Computed values

Crystal & Method & Remark & Reaction energy with each species adsorbed separately [eV] \\
\hline
H-transfer step from adsorbed CH3N(CH)CH2 to the Mo(110) surface, CH3N(CH)CH2* → CH3N(C)CH2* + H* & optB88-vdW//rev-vdW-DF2 & not checked against measurements & -0.34 \\
H-transfer step from adsorbed CH3 to the Ru(10-15) surface, CH3* → CH2* + H* & RPBE//rev-vdW-DF2 & not checked against measurements & 0.06 \\